First-principles data

Formula	Space group	System	Functional	Result
LiO8	No. 5	-1.6% (001) biaxial strain	MS2	average DOS within approximately ±0.2 eV of the Fermi level 0.262 states/eV per atom
HfNiZn2	No. 216	-	TM	average DOS within approximately ±0.2 eV of the Fermi level 0.415 states/eV per atom; Fermi velocity averaged over the Fermi surface 3.898 10⁵ m/s
HfTiCu	No. 107	+3% axial strain in the [100] direction	DFT-HSE06	average DOS within approximately ±0.2 eV of the Fermi level 0.369 states/eV per atom; Fermi velocity averaged over the Fermi surface 4.251 10⁵ m/s; strain energy per atom 6.707 meV/atom; applied uniaxial stress (σ > 0 for tension) 4.297 GPa
TaMo8	No. 139	-	DFT-PBEsol	average DOS within approximately ±0.2 eV of the Fermi level 0.519 states/eV per atom; Voigt–Reuss–Hill shear modulus 129.3 GPa; aggregate Young's modulus Y (VRH) 335.2 GPa; elastic constant C11 491.0 GPa; elastic constant C12 165.1 GPa; elastic constant C13 164.3 GPa
Cu3Si2	C2/m	-	DFT-PBEsol	average DOS within approximately ±0.2 eV of the Fermi level 0.262 states/eV per atom; Voigt–Reuss–Hill shear modulus 48.55 GPa; aggregate Young's modulus Y (VRH) 130.6 GPa; direction-averaged ω_p 7.757 eV; direction-averaged ρλ 8.690 10⁻¹⁶ Ω m²; VRH Poisson's ratio 0.344
V2CuC	No. 160	-	DFT-HSE06	average DOS within approximately ±0.2 eV of the Fermi level 0.615 states/eV per atom; Fermi velocity averaged over the Fermi surface 3.425 10⁵ m/s
YAuSn	No. 186	-	DFT-HSE06	average DOS within approximately ±0.2 eV of the Fermi level 0.130 states/eV per atom
AgAl5	No. 47	-	optPBE-vdW	average DOS within approximately ±0.2 eV of the Fermi level 0.382 states/eV per atom
Ti4AgAl3	No. 139	cell parameters taken from Sc4AgAl3	HISS	average DOS within approximately ±0.2 eV of the Fermi level 0.493 states/eV per atom
Nb2N (niobium subnitride)	No. 194	-	DFT-PBEsol	average DOS within approximately ±0.2 eV of the Fermi level 0.523 states/eV per atom; direction-averaged ω_p 4.422 eV; intraband plasma energy for polarisation parallel to the basal plane 5.019 eV; ω_p ∥ c 2.875 eV; direction-averaged ρλ 11.38 10⁻¹⁶ Ω m²; ρλ figure of merit for basal-plane transport 8.823 10⁻¹⁶ Ω m²
TaPd5	Cmmm	+1.6% biaxial strain in the (010) plane	DFT-r2SCAN	average DOS within approximately ±0.2 eV of the Fermi level 0.491 states/eV per atom; strain energy per atom 5.652 meV/atom; average in-plane normal stress (+ tensile, − compressive) 3.658 GPa
TiRuGa	No. 74	-	r2SCAN-L	average DOS within approximately ±0.2 eV of the Fermi level 1.114 states/eV per atom
NbZr3C2N2	No. 65	-	BEEF-vdW	average DOS within approximately ±0.2 eV of the Fermi level 0.332 states/eV per atom
Mg3RhAg2	No. 123	-	DFT-HSE06	average DOS within approximately ±0.2 eV of the Fermi level 0.248 states/eV per atom
VPdNi2Ge2	No. 99	P = 15 GPa	r2SCAN+SOC	average DOS within approximately ±0.2 eV of the Fermi level 0.783 states/eV per atom
BaPdZn2	R-3m	+1.2% biaxial strain in the (0001) plane	DFT-HSE06	average DOS within approximately ±0.2 eV of the Fermi level 0.499 states/eV per atom; Fermi velocity averaged over the Fermi surface 5.985 10⁵ m/s; strain energy per atom 2.648 meV/atom; average in-plane normal stress (+ tensile, − compressive) 1.517 GPa